Computed values

rhombohedral LaLuO3 in No. 148, neutral La vacancy, 30-atom cell
functional: r2SCAN meta-GGA
cell spin magnetic moment: 3 μ_B
highest spin magnetic moment among all atomic sites: 0.415 μ_B

D019 Ni3In
functional: PBEsol+DMFT
largest paramagnetic-state d-shell local moment at long times: 0.177 μ_B
maximum instantaneous local moment of a d shell: 1.001 μ_B
effective mass enhancement: 1.840

rhombohedral LaY4Al2 in No. 166
functional: v2-sregTM
calculated electronic band gap: 0.00 eV

trigonal Al2In13Ga9Se24 in No. 143, far pair
functional: r²SCAN+D3(BJ)
d_min(Al–Al): 5.029 Å

monoclinic TlHfS2F (010) in No. 11, 7.3 Å film
functional: HLE16
electron affinity: 4.57 eV

PtSi4P4 in P1, B substituting for Si (site 4 of 4), 1 in 16
functional: HSE06 hybrid DFT
substitutional energy: 0.77 eV

tetragonal SrCaTi2O6 (100) in No. 121, 5.4 Å film
functional: DFT (PBEsol)
surface energy per unit area: 0.93 J/m^2

rhombohedral Sr4Te3 in No. 166, neutral Sr vacancy (6-fold site), 28-atom cell
functional: AM05
remark: doubtful: the moment doesn't fit the electron count, so bands are partly filled on this k-mesh
calculated occupied-unoccupied gap: 0.000 eV